First-principles data

formula  symmetry  theory  work function [eV]
(130) monoclinic CaAu2Si surface  P21/c  r2SCAN meta-GGA  3.53